Calculated properties

Within HSE06, a substitutional Au impurity at the Ga site in gallium nitride (GaN) (charge state +1, 3 unpaired electrons) (remark: from a small supercell, whose images affect the defect strongly) is found to have a distance between Au and its 4 nearest N neighbours of 2.12 angstrom and an Au–N bond-stretching force constant (4 nearest N neighbours) of 4.5 eV/Å².